ordered Ge₀.₇Si₀.₃ (space group R3m, No. 160), +1% biaxial (112̄0) strain at constant perpendicular cell length by Tersoff (force field) -> strain energy 2.728 meV/atom, average in-plane stress (tensile positive) 1.958 GPa
WCs₄TeO₆ (space group P3, No. 143) by LDA (remark: doubtful) -> average electron effective mass 3.57 mₑ
ordered LiTa₀.₅Nb₀.₅O₃ (space group R3̄, No. 148), +1.5% biaxial strain parallel to (0001) by HSE06@PBE -> calculated electronic band gap 4.67 eV
WVN₂Se₂ (space group P4/mmm, No. 123), +1.5% biaxial strain parallel to (001) by PBE+D3(BJ) (remark: doubtful: the average over energy may be far from the value at the Fermi level itself, and can even change the other way) -> N(E) within ~0.2 eV of E_F 0.605 states/eV per atom, spin polarization near the Fermi level 18.49 %
L12 MnPt₃ (space group Pm3̄m, No. 221) by PBEsol -> lowest Γ-point phonon frequency excluding acoustic modes (imaginary reported as negative) 124.2 1/cm
CdSiTe₂ (space group P6̄m2, No. 187) by LDA -> G_VRH 10.92 GPa, VRH-averaged elastic modulus E 30.15 GPa, elastic constant C11 53.87 GPa, elastic constant C12 43.11 GPa, elastic constant C13 25.05 GPa, elastic constant C33 83.56 GPa
ZrAl₂SrO₆ (space group R32, No. 155) by r²SCAN (remark: doubtful) -> reciprocal of the direction-averaged inverse hole effective mass 1.758 mₑ
1T-TiTe2 (space group P-3m1) by r²SCAN+D3(BJ) -> N(E) within ~0.2 eV of E_F 0.418 states/eV per atom, Fermi-surface average of v_F 4.054 10⁵ m/s